First-principles data

At the r2SCAN level, an interstitial W atom in fluorinated silicate glass (SiOF) containing 7% F (mean over cells' lowest sites) (remark: not checked against measurements; the glass is a bond-switching model) shows a transition level above valence band (+3/+2) of 0.42 eV, a transition level above valence band (+2/+1) of 2.23 eV and a transition level above valence band (+1/0) of 3.22 eV.
According to DD-r2SCAN, F_i-Au_Si in diamond cubic silicon (space group Fd-3m) (in its lowest form at each charge) (remark: the spin is unsure) has a transition level above valence band (0/-1) of 0.86 eV, a pressure coefficient of the transition level's height above the valence band (0/-1) of -3 meV/GPa and a pressure coefficient of the transition level's depth below the conduction band (0/-1) of -14 meV/GPa.
At the HISS level, C_N in boron nitride (BN) (space group F-43m) (net spin 1 μB at charge 0 and 0 μB at charge -1) (remark: this method missed its lab check) shows a transition level above valence band (0/-1) of 1.35 eV and a transition level below conduction band (0/-1) of 5.30 eV.
At the r2SCAN with HSE06 band edges level, interstitial Mn in HfO2 (space group Pca21) (remark: a lower state may be missing; less sure for a partly filled d or f shell; a charge may not be stable; the host's gap may be too narrow) shows a transition level above valence band (+1/0) of 4.29 eV, a transition level below conduction band (+1/0) of 1.79 eV, a transition level above valence band (0/-1) of 4.43 eV, a transition level below conduction band (0/-1) of 1.65 eV, a transition level above valence band (-1/-2) of 5.33 eV and a transition level below conduction band (-1/-2) of 0.76 eV.
At the HSE06 level, Ti_i in Ge4Se3S (space group P-1) (an ordered alloy) (remark: a lower state may be missing; less sure for a partly filled d or f shell; this method missed its lab check) shows a transition level above valence band (+3/+2) of 0.52 eV and a transition level below conduction band (+3/+2) of 0.95 eV.
At the r2SCAN+rVV10 with HSE06 band edges level, Nb_As in monoclinic arsenic telluride (on the 4i site with 6 Te neighbours at a mean 2.87 Å) (remark: spin-orbit coupling matters here, and is left out; less sure for a partly filled d or f shell; this method missed its lab check) shows a transition level above valence band (+2/+1) of 0.36 eV and a transition level below conduction band (+2/+1) of 0.40 eV.
According to r2SCAN, Mg on Si's site next to vanadium (V, which isn't a vacancy) on Si's site in 4H-SiC (space group P63mc) (in its lowest form at each charge) (remark: its two charges lie on unlike sites or axes; not checked against measurements) has a transition level above valence band (-1/-2) of 1.88 eV, a pressure coefficient of the transition level's height above the valence band (-1/-2) of 13 meV/GPa and a pressure coefficient of the transition level's depth below the conduction band (-1/-2) of -11 meV/GPa.
According to HSE06, H_i-Hf_Al in w-aluminum nitride (in its lowest form at each charge) (remark: not checked against measurements) has a transition level above valence band (0/-1) of 5.43 eV, a pressure coefficient of the transition level's height above the valence band (0/-1) of 14 meV/GPa and a pressure coefficient of the transition level's depth below the conduction band (0/-1) of 29 meV/GPa.
According to G₀W₀@r2SCAN + r2SCAN relaxation energies, B_O in zirconium silicate (ZrSiO4) (space group I41/amd) (remark: the carriers may be the host's own; a charge may not be stable; the host's gap may be too narrow; not converged with the cell's size; not checked against measurements) has a transition level above valence band (-2/-3) of 6.23 eV.
According to HSE06, Cu_Zr in monoclinic zirconia (net spin 1 μB at charge 0 and 0 μB at charge -1) (remark: the spin is unsure) has a transition level above valence band (0/-1) of 1.08 eV and a transition level below conduction band (0/-1) of 4.21 eV.
According to G₀W₀@r2SCAN + r2SCAN relaxation energies, Ge on S's site in Zn4SeS3 (space group P-43m) (an ordered alloy) (remark: the host's gap may be too narrow; not converged with the cell's size; not checked against measurements) has a transition level above valence band (-1/-2) of 2.83 eV.
At the DD-RSH-CAM level, Sn_Ti in PZT 50/50 (Pb2ZrTiO6) (space group R3m) shows a transition level above valence band (+1/0) of 0.18 eV.
At the r2SCAN level, Ca on Ga's site next to a vacancy of O in β-Ga2O3 (space group C2/m) (in its lowest form at each charge) (remark: its two charges lie on unlike sites or axes; not checked against measurements) shows a transition level above valence band (+1/-1) of 2.11 eV, a pressure coefficient of the transition level's height above the valence band (+1/-1) of -7 meV/GPa and a pressure coefficient of the transition level's depth below the conduction band (+1/-1) of 52 meV/GPa.
According to PBEsol on r2SCAN geometries, an added Ag atom in a-Al3O3N (mean over cells' lowest sites) (remark: not checked against measurements; a learned potential made the glass) has a transition level above valence band (+1/-1) of 2.45 eV.
At the HISS level, Sc on Ce's site in ceria (CeO2) (space group Fm-3m) (net spin 2 μB at charge +1 and 1 μB at charge 0) (remark: the same atoms are lower as another defect; the host itself traps this carrier about as well; this method missed its lab check) shows a transition level above valence band (+1/0) of 1.17 eV and a transition level below conduction band (+1/0) of 3.10 eV.
At the HSE06 level, Zn on Sn's site beside a vacancy of S in free-standing monolayer 1T-SnS2 (remark: the same atoms are lower as another defect; an unsure charge correction; such values missed their lab check) shows a transition level above valence band (+2/0) of 0.61 eV, a transition level below conduction band (+2/0) of 1.92 eV and a transition level relative to the vacuum level (+2/0) of -6.84 eV.
According to DD-RSH-CAM, Li_Mo in 2H-molybdenum ditelluride has a transition level above valence band (0/-1) of 0.29 eV and a transition level below conduction band (0/-1) of 0.85 eV.
According to r2SCAN with HSE06 band edges, Fe_i in hafnium silicate (HfSiO4) (space group I41/amd) (remark: a lower state may be missing; less sure for a partly filled d or f shell; a charge may not be stable; an unsure finite-size correction; the carriers may be the host's own; the host's gap may be too narrow) has a transition level above valence band (+4/+3) of 0.30 eV and a transition level below conduction band (+4/+3) of 6.95 eV.
At the HSE06 level, V_O in bromellite (beryllium oxide) (net spin 0 μB at charge 0 and 1 μB at charge -1) (remark: one charge is never the lowest (negative U)) shows a transition level above valence band (0/-1) of 8.55 eV and a transition level below conduction band (0/-1) of 1.01 eV.
At the PBEsol on r2SCAN geometries level, an extra Zr atom in hydrogenated amorphous silicon nitride (SiN:H) with 20% H (mean over cells' lowest sites) (remark: not checked against measurements; the glass is a bond-switching model; the guest binds to a flaw of the glass in some cells) shows a transition level above valence band (+2/0) of 1.42 eV.
According to HSE06, free-standing 2H-WS2 monolayer with F replacing one S atom and a neighbouring S atom missing from the same plane (remark: such values missed their lab check) has a transition level above valence band (+1/0) of 0.95 eV, a transition level below conduction band (+1/0) of 1.41 eV, a transition level relative to the vacuum level (+1/0) of -5.17 eV, a transition level above valence band (0/-1) of 1.96 eV, a transition level below conduction band (0/-1) of 0.40 eV and a transition level relative to the vacuum level (0/-1) of -4.15 eV.
At the PBEsol on r2SCAN geometries level, an added Rh atom in a-AlN (mean over cells' lowest sites) (remark: not checked against measurements; a learned potential made the glass) shows a transition level above valence band (+1/0) of 0.96 eV and a transition level above valence band (0/-1) of 1.07 eV.
According to G₀W₀@r2SCAN + r2SCAN relaxation energies, interstitial As in Al7BN8 (space group Cm) (an ordered alloy) (remark: a lower state may be missing; the host's gap may be too narrow; not converged with the cell's size; not checked against measurements) has a transition level above valence band (+1/-1) of 3.66 eV and a transition level above valence band (-1/-3) of 4.55 eV.
At the HSE06 level, Gd_Ta in ferroelectric lithium tantalate (remark: a charge may not be stable; the host's gap is unsure; 4f levels left out) shows a transition level above valence band (+4/+3) of 0.24 eV and a transition level below conduction band (+4/+3) of 5.19 eV.